Mg4Zn3CdTe8 [C2] by SCAN+rVV10 (remark: doubtful: it includes the strain energy of another functional's geometry) => alloy formation enthalpy from the I-42d parent compounds MgZnTe<sub>2</sub> and MgCdTe<sub>2</sub> 2.914 meV atom⁻¹